{"formula": "AlGaS2Se", "sg": "Cmc2_1, no. 36", "case": "(010) biaxial strain, ε = -1.6%", "xc": "DD-r2SCANH", "calculated band gap [eV]": 3.69}